First-principles data

When the O interstitial at SiO2/polar GaN interfaces (0.2 Å into the GaN from interface 1, the Ga face, (0001), of GaN against SiO2, bonded to 4 Ga at charge +2, bonded to 3 Ga at charge -2) is calculated with TASK (remark: one site in one model; not converged with the cell's size; its depth differs with its charge; the same calculation in HSE06 missed its lab check), the thermodynamic charge transition level ε(0/-1) referenced to the GaN valence band maximum is 1.06 eV and the thermodynamic charge transition level ε(-1/-2) referenced to the GaN valence band maximum is 2.16 eV.
When a missing nitrogen atom with 2 added fluorine atoms near the interface of Si3N4 with the polar faces of GaN (1.4 Å into the amorphous Si3N4 from interface 2, the N face, (000-1), of GaN against Si3N4) is calculated with HSE06 hybrid DFT (remark: one site in one model; this method missed its lab check), the thermodynamic charge transition level ε(+1/-1) referenced to the GaN valence band maximum is 2.27 eV.
When an H interstitial near where Al2SiO5 meets the (0001) face of GaN (2.3 Å into the amorphous Al2SiO5 from interface 2, the N face, (000-1), of GaN against Al2SiO5, bonded to 2 O at charge +1, bonded to 1 Al at charge -1) is calculated with HSE06 hybrid DFT (remark: one site in one model; this method missed its lab check), the thermodynamic charge transition level ε(+1/-1) referenced to the GaN valence band maximum is 2.71 eV, the thermodynamic transition level (+1/-1), energy below the conduction band edge of GaN is 0.50 eV, the (+1/-1) charge transition level above the VBM of amorphous Al2SiO5 is 3.63 eV and the EC − Et (+1/-1, a-Al2SiO5) is 2.09 eV.
We ran HISS on Ca on Ga's site with added H near the interface of Al2O3 on GaN(0001) (3.3 Å into the GaN from interface 1, the Ga face, (0001), of GaN against Al2O3) (remark: one site in one model; a metastable level in HSE06; involves a charge at which the stack's own anions bond to each other; the same calculation in HSE06 missed its lab check) and found that its thermodynamic charge transition level ε(+2/+1) referenced to the GaN valence band maximum is 0.93 eV.
We ran HISS on near-interface Ga vacancy in a pseudomorphic Al0.25Ga0.75N/GaN(0001) heterostructure (4.2 Å into the Al0.25Ga0.75N from interface 1, the Ga face, (0001), of GaN against Al0.25Ga0.75N) (remark: one site in one model; the defect moves or rebonds away from this site; the same calculation in HSE06 missed its lab check) and found that its thermodynamic charge transition level ε(+4/+3) referenced to the GaN valence band maximum is 0.52 eV and its thermodynamic charge transition level ε(+3/0) referenced to the GaN valence band maximum is 1.07 eV.